First-principles data

HSE06 gives a Si atom (bonded to 1 H at 1.46 Å and 3 O at 1.60 to 1.63 Å; 4.8 Å into the amorphous SiO2 from the interface) in a stack of SiO$_{2}$-on-silicon system with (111) substrate orientation (remark: one small model of the interface) a Si IAO charge (ground state) of 1.57 e. HSE06 predicts that a Si atom (bonded to 4 C at 1.83 to 1.89 Å; 1.8 Å from the defect's centre; 1.4 Å into the 4H-SiC from the interface at the C face (000-1) of 4H-SiC) at a C dangling bond (backed by three Si) (charge 0; spin moment 1 μB; 1.0 Å into the 4H-SiC from the interface at the C face (000-1) of 4H-SiC) in a stack of SiO$_{2}$ on 4H-SiC(0001) and (000-1) (model 3) (remark: one small model of the interface) has a Si IAO charge (ground state) of 1.06 e.